Calculated properties

Within DFT (LDA), Zn-substituted rocksalt MgO (4 Zn_Mg per 16-f.u. cell) (one quasi-random cell, stress-free, space group Fmm2, pseudocubic axes a ≤ b ≤ c) (remark: not checked against measurements) is found to have a cell length a of 4.176 Å, a unit cell parameter b of 4.176 Å, a lattice constant c of 4.176 Å and a formula unit volume V$_{fu}$ of 18.20 Å3.

The reaction Ni(NMe2)* + F* + Ga(NMe2)3(g) → Ni(NMe2)2* + GaF(NMe2)2(g) at a top Ni atom (originally bonded to 5 F) on NiF2(110) (1.20 nm² cell) was studied in RPBE//r2SCAN+rVV10 (remark: not checked against measurements; its electronic state is in doubt), where its ΔE of ligand uptake equals 0.39 eV.

wurtzite AlN with Zn on 8.33% of the cation sites and Ti on 8.33% of the cation sites ((0001) film at 0% biaxial strain, one quasi-random Al40Zn4Ti4N48 cell, uniform polarization reversal through the layered hexagonal structure) was studied in DFT-r2SCAN (remark: the same calculation in r2SCAN+rVV10 missed its lab check; real films switch at far lower fields), where its theoretical intrinsic coercivity from the steepest slope of the polarization-reversal path, forward equals 31.9 MV/cm and its intrinsic coercive field from the maximum slope of the switching path, backward equals 31.1 MV/cm.

Within r2SCAN-D4//ωB97X-D3(BJ), the product complex of the gas-phase ligand exchange Pt(MeCp)(CH3)3 + Al(C2H5)3 → Pt(C2H5)(MeCp)(CH3)2 + Al(C2H5)2(CH3) (spin singlet) (remark: not checked against measurements) is found to have an enthalpy at 298 K with respect to the infinitely separated reactants of -32.4 kJ/mol.